DFT results

Crystal; Case; Functional; Remark; Result
a-TiSi2O6; one N2 molecule, at one cell's lowest site, centred 3.01 Å from the nearest atom of the undisturbed glass, closest contact N to O 2.95 Å, at rest; r²SCAN+rVV10; a learned potential made the glass; "overall charge on the molecule by Bader partitioning -0.01 e; intramolecular bond length 1.113 Å; largest shift in position of a host atom 0.07 Å; glass deformation energy E_def 0.01 eV"
a-Hf2Si2O5N2; one H2O molecule, at one cell's bottleneck, centred 1.18 Å from the nearest atom of the undisturbed glass, closest contact H to O 1.79 Å, at the transition state; r²SCAN+rVV10; "a learned potential made the glass; bonds of the glass change; for the intact gas, which may also react with the glass; the gas reacts beyond the saddle"; "overall charge on the molecule by Bader partitioning 0.03 e; r_max (longest bond in the molecule) 0.997 Å; largest shift in position of a host atom 1.29 Å; glass deformation energy E_def 3.54 eV"
a-Ta2O5; one triplet O2 molecule, at one cell's bottleneck, centred 2.19 Å from the nearest atom of the undisturbed glass, closest contact O to O 2.29 Å, at the transition state; r²SCAN+rVV10; "a learned potential made the glass; bonds of the glass change; the search can miss sites where the gas takes an electron or reacts; the gas only turns or shifts at the saddle; the top is approximate, as no saddle converged"; "overall charge on the molecule by Bader partitioning -0.08 e; fraction of the free-molecule spin retained on the molecule 0.94; intramolecular bond length 1.223 Å; largest shift in position of a host atom 1.52 Å; glass deformation energy E_def 1.42 eV; residual network strain energy once the penetrant is removed 0.52 eV"
amorphous As2Se3; one NO molecule, at one cell's lowest site, centred 2.76 Å from the nearest atom of the undisturbed glass, closest contact N to Se 2.90 Å, at rest; r²SCAN+rVV10; "a learned potential made the glass; the search can miss sites where the gas takes an electron or reacts"; "overall charge on the molecule by Bader partitioning -0.15 e; fraction of the free-molecule spin retained on the molecule 0.91; intramolecular bond length 1.174 Å; largest shift in position of a host atom 0.39 Å; glass deformation energy E_def 0.08 eV"